{"formula": "AlN (aluminum nitride)", "case": "Ag interstitial", "xc": "r2SCAN", "remark": "this charge state isn't settled", "QTAIM charge of the Ag atom with the defect in the +2 charge state [e]": 0.27, "QTAIM charge of the Ag atom with the defect in the +1 charge state [e]": 0.14, "QTAIM charge of the Ag atom with the defect in the -1 charge state [e]": -0.98}
{"formula": "antiparallel ZrSe2 homobilayer switching from AbC AcB to AbC BaC stacking by interlayer sliding", "case": "at +4% biaxial strain, sites lettered from the bottom, anions in capitals", "xc": "rev-vdW-DF2", "remark": "not checked against measurements; sensitive to the choice of valence shells", "interlayer E_bind [meV/Å^2]": 17.26, "barrier height along the sliding path [meV per unit cell]": 14.26, "interlayer slip barrier per unit interface area [meV/Å^2]": 1.072, "peak shear stress between the layers [MPa]": 239}
{"formula": "Li adatom on freestanding pristine 1H-MoS2 monolayer, biaxially stretched by 2%", "xc": "r2SCAN+rVV10", "remark": "this method missed its lab check; the saddle is unconfirmed", "transition-state energy relative to the isolated atom, for passage through the sheet [eV]": 1.62, "formation energy of the pass-through transition state, referenced to bulk Li [eV]": 3.24}
{"formula": "amorphous SiO2 with 4.1 Si-CH3 groups/nm²", "case": "O atom (in a molecule with no bond to the surface; bonded to C; one of 6 alike) of intact adsorbed dicobalt hexacarbonyl tert-butylacetylene, coverage 0.69 per nm²", "xc": "r2SCAN ΔSCF on r2SCAN+rVV10 geometries", "remark": "not checked against measurements; one small patch, and a learned potential made the glass", "core-level O 1s binding-energy shift (relative to O bonded to C in gaseous CCTBA) [eV]": -1.05, "initial-state part of the O 1s shift (relative to O bonded to C in gaseous CCTBA) [eV]": -0.44, "final-state (screening) part of the O 1s shift (relative to O bonded to C in gaseous CCTBA) [eV]": -0.61}
{"formula": "hydrogen-covered Si(001)-(2×1) surface, apart from the reaction site, with one carbon atom in the nearest equivalent top-layer site that has no bond to the reaction site", "case": "reaction Cl* + H* → HCl(g) (recombinative desorption) at the two atoms of one dimer (Si-Cl and Si-H), 2.36 nm² cell", "xc": "transition-state theory on HSE06-D3(BJ)//r2SCAN+rVV10 with a CCSD(T) cluster correction", "remark": "r2SCAN+rVV10 missed its lab check on barriers; the products lie above the transition state; the saddle may be that of another motion", "log k (base 10, s⁻¹), 400 °C": -6.9, "log k (base 10, s⁻¹), 600 °C": -2.1, "log k (base 10, s⁻¹), 800 °C": 0.9, "log k (base 10, s⁻¹), 1000 °C": 2.9}
{"formula": "gas-phase dissociative ionization e⁻ + AlH(NEtMe) → AlH + NEtMe⁺ (rearranged) + 2 e⁻", "xc": "r2SCAN-D4//ωB97X-D3(BJ)", "remark": "not checked against measurements", "Eth (thermochemical, 0 K) [eV]": 7.96}
{"formula": "gaseous IrOBr3⁻", "case": "doublet, anion of: tribromooxoiridium", "xc": "PBE0-D3(BJ)//ωB97X-D3(BJ)", "Eel(quartet) − Eel(doublet) [eV]": 0.08}
{"formula": "amorphous In-Ga-Zn oxide (In:Ga:Zn = 1:1:4)", "case": "O atom (bonded to 2 In and 1 Zn; 3.92 Å from the defect) at interstitial H (charge +1; as a hydroxyl; nearest metals Zn at 2.3 Å, Zn at 2.4 Å, Zn at 2.5 Å, Zn at 2.6 Å and In at 2.7 Å)", "xc": "HSE06 on r2SCAN geometries", "remark": "such values missed their lab check; a learned potential made the glass", "¹⁷O QCC (C_Q) [MHz]": 6.36}
{"formula": "W (tungsten)", "sg": "Im-3m", "case": "under a constant hydrostatic pressure of 4 GPa, in shear on (112) along [-1-11], other stresses relaxed, stress and strain counted from the hydrostatic state", "xc": "r2SCAN", "strain enthalpy at 19.2% shear strain [meV per atom]": 248.7, "strain enthalpy at 21% shear strain [meV per atom]": 282.0}
{"formula": "hydroxylated α-Al2O3(0001), with 15.3 bridging OH per nm²", "case": "O atom (in C8H11O2Si; bonded to C and Si; accepting an H bond from O; one of 2 alike) of the adsorbed product of the step O-H* + SiPh(OMe)3 → O-SiPh(OMe)2* + MeOH, coverage 0.73 per nm²", "xc": "r2SCAN ΔSCF on r2SCAN+rVV10 geometries", "remark": "not checked against measurements; the product may have lower forms", "core-level O 1s binding-energy shift (relative to O bonded to C and Si in gaseous SiPh(OMe)3) [eV]": -0.89, "initial-state part of the O 1s shift (relative to O bonded to C and Si in gaseous SiPh(OMe)3) [eV]": 0.03, "final-state (screening) part of the O 1s shift (relative to O bonded to C and Si in gaseous SiPh(OMe)3) [eV]": -0.92}
{"formula": "a-SiOCN containing 11 at.% H (Si40O40N18C10H14 cell)", "case": "reaction Si-N + HF → Si-F + H-N of one molecule with one Si-N bond, at one 1.72 Å bond picked as typical, with the attacked Si bonded to 2 O and 2 N, and the leaving N to 3 Si at angles of 122° and 127° to the bond, in the product", "xc": "r2SCAN+rVV10", "remark": "the glass is a bond-switching model; the attacked bond doesn't fully break", "separation between the Si under attack and the departing N [Å]": 1.91, "Si–F distance (attacked atom to the molecule's F) [Å]": 1.72, "F(molecule)–H(transferred) distance [Å]": 1.93, "distance of the transferred hydrogen atom from the leaving nitrogen atom [Å]": 1.04}
{"formula": "an isolated pair of neutral Ar and Zr atoms", "case": "lowest electronic state found, head-on collision, by centre-of-mass energy", "xc": "scalar-relativistic ωB97M-V", "remark": "not checked against measurements", "r_min(E = 1 eV) [Å]": 2.308, "r_min(E = 3 eV) [Å]": 2.013, "r_min(E = 10 eV) [Å]": 1.696, "r_min(E = 30 eV) [Å]": 1.394, "r_min(E = 100 eV) [Å]": 1.073, "r_min(E = 300 eV) [Å]": 0.809}